First-principles data

Crystal & Space group & Case & Functional & Remark & Vacuum work function [eV] & experiment \\
\hline
Ru2Al3 & I4/mmm & (001) surface, 21.4 Å film & PBEsol & - & 3.31 & - \\
NbTiSiGe & #8 & (010)-oriented surface, 3.6 Å film & r2SCAN & - & 3.94 & - \\
MoWSi$_{4}$ & #67 & (110)-oriented surface, 7.8 Å film & WC & - & 4.74 & - \\
NbTa$_{2}$Ge$_{6}$ & - & slab cut parallel to the (001) plane, about 14 Å thick ({0001} on the underlying hexagonal axes) & rev-vdW-DF2 & - & 4.70 & - \\
WHfN$_{2}$ & #187 & (11$\bar{2}$0)-oriented surface, 4.4 Å film & LDA & - & 4.27 & - \\
Hg & - & (101) film, about 12 Å thick & PBE & doubtful & 2.65 & - \\
Ni & #225 & (110)-oriented surface, 6.2 Å film & PBE & - & 4.53 & work function = 5.04 eV (fcc, single crystal, (110) face, photoemission) \\
IrSi2 & Fm-3m & (111) surface, 9.8 Å film & r2SCAN & - & 5.22 & - \\